## single O2 molecule in an interstitial position in low-density (4.75 g/cm³) amorphous InGaZnO4, site next to a void, relaxing at q = 0 to triplet O2 with no O–metal bonds
DFT-HSE06 results
remark: a learned potential made the glass; not checked against measurements, and a related check on crystals missed; one site in one model
charge-state transition level (2-/0) under the CBM: 0.28 eV
charge-state transition level (-/0) under the CBM: 0.43 eV
charge-state transition level (2-/-) under the CBM: 0.13 eV